Computed values

- HfSiO₄ (space group No. 164): LAK formation energy from the elements -3.16 eV atom⁻¹; vs experimental value: HfSiO4 (hafnon (zircon structure), I41/amd): formation enthalpy -2050.6 kJ/mol (298 K, drop solution calorimetry)
- NbV3O8 (space group Cm), spins alternating (010) planes: r2SCAN volume per atom 12.0 Å^3/atom